Simulation summary

bare Ru(10-10), reaction Ru(EtCp)2 → Ru(EtCp)* + EtCp* (Ru(EtCp)2 = bis(ethylcyclopentadienyl)ruthenium), 0.92 nm² cell | r2SCAN+rVV10 (remark: not checked against measurements; r2SCAN+rVV10's magnetism here may be an artefact) | ΔEr for forming the adsorbed products from the non-interacting reactants, with the surface annealed: -3.98 eV